Calculations on Mg$_4$ZrN$_4$ [P-1] with r2SCAN+SOC yield a band gap E$_g$ including spin-orbit coupling (r2SCAN) of 1.86 eV.

With r2SCAN+SOC, we obtain for Rb$_3$InV$_2$O$_8$ [P-3m1] a band gap E$_g$ including spin-orbit coupling (r2SCAN) of 3.90 eV.

Calculations on CsRbSnTeS$_2$ [C2/m] with r2SCAN+SOC yield a band gap E$_g$ including spin-orbit coupling (r2SCAN) of 2.01 eV.

With r2SCAN+SOC, we obtain for orthorhombic LuGaO$_3$ a band gap E$_g$ including spin-orbit coupling (r2SCAN) of 4.66 eV.

Calculations on PdGa$_2$Br$_8$ [C2/m] with r2SCAN+SOC yield a band gap E$_g$ including spin-orbit coupling (r2SCAN) of 1.58 eV.

Calculations on CoSI [C2/m] with r2SCAN+SOC yield a band gap E$_g$ including spin-orbit coupling (r2SCAN) of 0.47 eV.

Calculations on CsRb$_2$Br$_3$ [Immm] with r2SCAN+SOC yield a band gap E$_g$ including spin-orbit coupling (r2SCAN) of 4.79 eV.

With r2SCAN+SOC, we obtain for C$_{14}$H$_9$Cl$_3$N$_2$ [P-1] a band gap E$_g$ including spin-orbit coupling (r2SCAN) of 3.67 eV.

Calculations on BaAg$_2$SnTeS$_3$ [P1] with r2SCAN+SOC yield a band gap E$_g$ including spin-orbit coupling (r2SCAN) of 0.82 eV.

With r2SCAN+SOC, we obtain for MgCdSe$_2$ [R3m] a band gap E$_g$ including spin-orbit coupling (r2SCAN) of 1.78 eV.

With r2SCAN+SOC, we obtain for Ru$_2$SbAs$_3$ [Pm] a band gap E$_g$ including spin-orbit coupling (r2SCAN) of 0.30 eV.

Calculations on Ge5Si11 [Cm] with r2SCAN+SOC yield a band gap E$_g$ including spin-orbit coupling (r2SCAN) of 0.68 eV.